First-principles data

| Compound | Case | Theory | Remark | IP_ad [eV] |
|---|---|---|---|---|
| gaseous SbH2(OtBu) | name: (tert-butoxo)dihydridoantimony | ωB97M-V//ωB97X-D3(BJ) | not checked against measurements; the ion is at best metastable | 8.63 |
| gaseous Ru(CO)3(OH2) | name: aquatricarbonylruthenium | ωB97M-V//ωB97X-D3(BJ) | not checked against measurements; unsure, as CCSD(T) disagrees | 6.59 |